First-principles data

Calculations on a surface Mo atom (bonded to H, O and 10 Mo; 1.1 Å below the adsorbate-free surface's top heavy atom) beside reacted GeH4 (split into GeH3 (on Mo) and H (on Mo)) on Mo(110) surface with a 1/2 ML (2×1) oxygen overlayer in threefold sites (θ = 0.89 nm⁻²) with r²SCAN+rVV10 (remark: other products may be lower) yield an interatomic distance between bonded Mo and H atoms of 1.88 angstrom, an interatomic distance between bonded Mo and O atoms of 2.03 angstrom, a shortest Mo–Mo bond length of 2.64 angstrom and a maximum Mo–Mo bond length of 3.19 angstrom.